Simulation summary

| crystal | case | functional | remark | 0→1 transition wavenumber (Morse oscillator estimate) [cm-1] |
|---|---|---|---|---|
| (0001)-oriented β-Si3N4 with 6.0 NH2 and 6.0 NH surface species per nm² | band of the antisymmetric N-H stretch of weakly hydrogen-bonded NH2 bonded to Hf and Si (one mode per cell) at the reacting site before the step N-HfCl2(NH2)* + NH3 → N-HfCl(NH2)2* + HCl (earlier: HfCl4 binds at N-H and loses Cl as HCl, then NH3 replaces the grafted group's Cl with NH2, releasing HCl), 1.5 nm² supercell | r2SCAN+rVV10 | such values missed their lab check in r2SCAN+rVV10; rough for a hydrogen-bonded group | 3423 |
| (101)-oriented alpha-cristobalite SiO2 with 4.9 Q3 Si-OH surface sites per nm² | band of the O-H stretch of weakly hydrogen-bonded OH bonded to Si (the higher in wavenumber of 2 such; one mode per cell) at the reacting site before the step O-HfI3* + H → O-HfI2* + HI (earlier: HfI4 binds at O-H and loses I as HI), 1.6 nm² supercell | r2SCAN+rVV10 | such values missed their lab check in r2SCAN+rVV10; rough for a hydrogen-bonded group | 3511 |